First-principles data

ScAg2GaS4 (C2) (C2 order) was studied in r²SCAN, where its formation energy from the elements equals -0.96 eV/atom.
MoPO5 (#15) was studied in PBEsol+DMFT, where its largest long-lived d-shell local moment in the paramagnetic state equals 0.711 μ_B, its instantaneous d-shell moment (maximum over sites) equals 1.677 μ_B and its ratio of the quasiparticle effective mass to the band mass equals 1.852.